Computed values

formula & space group & case & method & remark & transverse orbital magnetoresistance ratio averaged over three axes for field times mean free path of 100 T nm [%] & transverse orbital magnetoresistance ratio averaged over three axes for field times mean free path of 1000 T nm [%] & longitudinal orbital magnetoresistance Δρ/ρ at Bℓ = 100 T nm, averaged over three axes [%] & longitudinal orbital magnetoresistance Δρ/ρ at Bℓ = 1000 T nm, averaged over three axes [%] \\
\hline
Mo2GaC MAX phase & P63/mmc & r2SCAN structure & r2SCAN + Boltzmann transport with a constant mean free path & not checked against measurements & 0.67 & 24 & 0.23 & 5.4 \\
B2 InPd & - & r2SCAN structure & r2SCAN + Boltzmann transport with a constant mean free path & not checked against measurements & 0.52 & 15 & 0.14 & 6.1 \\
YAl2Si2 & P-3m1 & r2SCAN structure & r2SCAN with spin–orbit coupling + Boltzmann transport with a constant mean free path & not checked against measurements & 0.73 & 28 & 0.63 & 29 \\
scandium platinum phosphide (ScPtP) & Pnma, no. 62 & r2SCAN structure, axes b < a < c & r2SCAN with spin–orbit coupling + Boltzmann transport with a constant mean free path & not checked against measurements; its Fermi surface is small, so slight doping could change this greatly & 5.4 & 220 & 1.1 & 20 \\